{"formula": "RhGa₁₅Ge₄Sb₈Te₄(101̄) surface", "sg": "Cm, No. 8", "xc": "r2SCAN+rVV10", "surface energy [J/m²]": 0.68}
{"formula": "HfTiRh₂(114) surface", "sg": "P4/mmm, No. 123", "xc": "r2SCAN meta-GGA", "surface energy [J/m²]": 2.00}